Simulation summary

crystal & space group & system & method & remark & result \\
\hline
t-HfO$_2$ (101) slab in vacuum (P42/nmc, 2 cation layers) & - & indexed on a 3.6 × 3.6 × 5.2 Å cell, with 4 H2O taken up on each face per 45 Å² cell & one-shot HSE06 on r2SCAN+rVV10 orbitals and geometries & the same calculation in r2SCAN+rVV10 missed its lab check; it may have no barrier to the lower form; only metastable & surface energy (mean of both faces, relative to the crystal and free H2O at 0 K) -0.21 J/m2; energy change from the bare film (per H2O taken up, negative if favorable) -0.943 eV \\
clean molybdenum (110) surface & - & reaction MoO2Cl2 → MoOCl2* + O* at a full inhibitor layer of butylamine (bound by BuNH2 → C4H10N* + ½ H2; 5.9 per nm²), less one molecule per cell,, 1.54 nm² cell & optB88-vdW//r2SCAN+rVV10 & not checked against measurements; other bonds change too & reaction energy (from the separated reactants to the adsorbed products) -3.90 eV \\
aqueous hydrolysis of the silicon model compound SiH(SiH$_3$)(OH)-SiH$_3$ at the Si-Si bond & - & 3 further explicit waters, in pure water, an alternative to the lowest path found, direct path with no adduct & LC-ωPBE-D3(BJ)/SMD//B3LYP-D4 & this method missed its lab check & Gibbs energy barrier at 25 °C (largest rise from the reactants or any minimum reached first) 118.4 kJ/mol \\
cubic NiAl & Pm-3m & isolated 0.74 nm thick (111) slab, 9 atomic layers, both faces Al-terminated, with 7.1 N atoms/nm² adsorbed in an ordered layer on the top face & r2SCAN & not checked against measurements & adsorption energy per N atom (against ½ N2, negative if bound, without zero-point energy) -0.33 eV \\
a-InGaZnO$_4$ at a low density of 5.24 g/cm³ & - & O atom (neighbours Zn at 1.91 Å (which has 4 O), Zn at 1.97 Å (4 O), In at 2.11 Å (6 O)), defect-free, quenched sample 3, 1 eV broadening, energy scale calibrated to ZnO's measured peak & LAK with a full core hole on r2SCAN geometries & not checked against measurements; a learned potential made the glass & peak cross-section of the O K-edge absorption (1st of 3 peaks) 0.87 Mb; peak cross-section of the O K-edge absorption (2nd of 3 peaks) 0.79 Mb; peak cross-section of the O K-edge absorption (3rd of 3 peaks) 0.37 Mb \\
a-InGaZnO (In:Ga:Zn = 3:2:1) & - & In atom (neighbours O at 2.08, 2.16, 2.18, 2.18 and 2.28 Å; H at 1.94 Å; nearest metal Ga at 3.09 Å; 1.94 Å from the defect) at an O vacancy holding one H (charge -1; as H on metal; the missing O was bonded to 3 In and 1 Ga; nearest metals Ga at 2.0 Å, In at 2.3 Å, In at 2.3 Å, In at 2.8 Å and Zn at 3.5 Å) & HSE06 on r2SCAN geometries & such values missed their lab check, which had only other elements; a learned potential made the glass; it may ionize in a larger cell; metals trap two of the electrons, and in HSE06 such forms are almost never as stable as charge +1; includes a lasting rearrangement of the glass & quadrupole coupling C_Q of ¹¹⁵In 169 MHz; field-gradient asymmetry η 0.60 \\
α-cristobalite SiO2(101) with 4.9 single silanols per nm² & - & band of the bend of OH bonded to Si (2 modes per cell) at the reacting site before the step O-HfCl3* + H2O → O-HfCl2(OH)* + HCl (earlier: HfCl4 binds at O-H and loses Cl as HCl), 1.6 nm² cell & PBEsol & such values missed their lab check in r2SCAN+rVV10; less sure, as it couples to atoms that were held & harmonic wavenumber (intensity-weighted mean) 845 cm-1 \\
CsCl-type RuAl(110) / 4 atomic planes of bcc W(110) / CsCl-type RuAl(110) junction & - & listed from the bottom up, matched at 2:4:2 surface cells, strained by up to 3.9%, close-packed rows parallel & PBEsol + Landauer transport & the same calculation in r2SCAN missed its lab check on sharp joins of pure metals; an idealized interface & specific resistance 5.57 fΩ m²; mean electron reflection probability 88.1 %; Landauer conductance per area 0.1581 ×10¹⁵ S/m² \\
abstraction TiCl$_4$(g) + SiH$_3$(g) → TiCl$_3$(g) + SiH$_3$Cl(g) & - & - & PBE0-D3(BJ)//ωB97X-D3(BJ) & the same calculation in ωB97M-V missed its lab check on transition metals' reaction enthalpies & reaction enthalpy at 298 K -82.1 kJ/mol \\
vapor-phase conversion of ScBr$_3$ and SiH$_2$Cl$_2$ into ScBr$_2$Cl and SiH$_2$BrCl by exchange of ligands & - & - & transition-state theory with Eckart tunneling on PBE0-D3(BJ)//ωB97X-D3(BJ) & not checked against measurements & log10 of the rate constant in cm³ molecule⁻¹ s⁻¹ (100 °C, high-pressure limit) -15.8; log10 of the rate constant in cm³ molecule⁻¹ s⁻¹ (200 °C, high-pressure limit) -15.5; log10 of the rate constant in cm³ molecule⁻¹ s⁻¹ (300 °C, high-pressure limit) -15.4; log10 of the rate constant in cm³ molecule⁻¹ s⁻¹ (400 °C, high-pressure limit) -15.2 \\
gaseous SnH3(NEt2) & - & name: (diethylamido)trihydridotin & r2SCAN-D4//ωB97X-D3(BJ) & not checked against measurements; the ion is at best metastable & adiabatic electron affinity 0.04 eV; anion vertical detachment energy 1.29 eV \\
bare Cu(111) substrate & - & ordered monolayer of the thiol C6H6S (R-SH → RS* + ½ H2, R = phenyl), 5.21 molecules per nm², 2 per cell & rev-vdW-DF2 & this kind of calculation missed its lab check; without the metal adatoms that real thiolates bind; such changes were mostly too negative & change in work function on coating -1.58 eV \\
Ni_ads on free-standing monolayer penta-PdSe$_2$ & - & - & r2SCAN+rVV10 & depends on the cell's size; not checked against measurements & binding energy of the free neutral atom to the sheet (positive if bound) 3.67 eV \\
clean anatase TiO$_2$(101) surface & - & etch step SOCl2(g) → Cl (on 1 Ti) + SOCl (on 1 O and 1 Ti) (SOCl2 breaking its S-Cl bond), 1.16 nm² cell & r2SCAN+rVV10 & not checked against measurements & adsorption energy before reaction (negative if bound) -0.83 eV; reaction energy (from the separated reactants to the product) -1.34 eV \\
a-InGaZnO (In:Ga:Zn = 2:1:3) & - & In atom (bonded to 5 O; to 6 O without the defect; 2.51 Å from the defect) at an O vacancy holding one H (charge +1; as H on metal; the missing O was bonded to 1 In and 2 Zn; nearest metals Zn at 2.0 Å, Zn at 2.2 Å, In at 2.5 Å, Zn at 3.0 Å and In at 3.1 Å) & HSE06 on r2SCAN geometries & such values missed their lab check, which had only other elements; a learned potential made the glass & quadrupole coupling C_Q of ¹¹⁵In -384 MHz \\
cyclo[C(CHCH$_3$)CHCH(O)CHCH](ads) + O(ads) → cyclo[C(CCH$_3$)CHCH(O)CHCH](ads) + OH(ads) on Ru(10-11) & - & - & harmonic transition-state theory on optB88-vdW//rev-vdW-DF2 & the same calculation in rev-vdW-DF2 missed its lab check on barriers; a lower path, on which other bonds change too, may exist & log10 of the forward rate constant in s⁻¹ (200 °C, per site at unit coverages) -1.3; log10 of the forward rate constant in s⁻¹ (300 °C, per site at unit coverages) 1.3; log10 of the forward rate constant in s⁻¹ (400 °C, per site at unit coverages) 3.0; log10 of the backward rate constant in s⁻¹ (300 °C, per site at unit coverages) 4.2 \\